First-principles data

r²SCAN gives CuHg2F8 [C2/m, #12] a copper electric field gradient (V_zz) of 2.14 ×10²¹ V/m², a Cu quadrupolar asymmetry parameter η_Q of 0.40, a size of the Cu NMR quadrupolar coupling C_Q of 11.4 MHz, a mercury electric field gradient (V_zz) of 7.91 ×10²¹ V/m² and a Hg quadrupolar asymmetry parameter η_Q of 0.79.
r²SCAN predicts that Ca2La3Ir2 [C2/m] has an iridium electric field gradient (V_zz) of -11.1 ×10²¹ V/m² and an Ir quadrupolar asymmetry parameter η_Q of 0.03.
r²SCAN predicts that Ca2RhIrSi2 [Ibam, #72] has a rhodium electric field gradient (V_zz) of -1.15 ×10²¹ V/m² and a Rh quadrupolar asymmetry parameter η_Q of 0.57.
r²SCAN gives ordered Sr0.25Ca0.75Au [P4/mmm, #123] a gold electric field gradient (V_zz) of 3.93 ×10²¹ V/m², an Au quadrupolar asymmetry parameter η_Q of 0.58, a size of the Au NMR quadrupolar coupling C_Q of 51.9 MHz and a highest ν_NQR(Au) of 27.4 MHz.
r²SCAN gives Ni8Ir2Ga [C2/m, #12] an iridium electric field gradient (V_zz) of 3.15 ×10²¹ V/m², an Ir quadrupolar asymmetry parameter η_Q of 0.64, a size of the Ir NMR quadrupolar coupling C_Q of 62.1 MHz and a highest ν_NQR(Ir) of 33.1 MHz.
r2SCAN+U gives Zn2FeIrO6 [P21/c] an iridium electric field gradient (V_zz) of -14.8 ×10²¹ V/m², an Ir quadrupolar asymmetry parameter η_Q of 0.95, a size of the Ir NMR quadrupolar coupling C_Q of 292 MHz and a highest ν_NQR(Ir) of 166 MHz.
r²SCAN predicts that CaLaPt [P4/mmm] has a platinum electric field gradient (V_zz) of -27.9 ×10²¹ V/m² and a Pt quadrupolar asymmetry parameter η_Q of 0.00.
r2SCAN+rVV10 gives Ag2HgGeTeS3 [Cm, #8] a germanium electric field gradient (V_zz) of 1.32 ×10²¹ V/m², a size of the Ge NMR quadrupolar coupling C_Q of 6.24 MHz and a highest ν_NQR(Ge) of 1.01 MHz.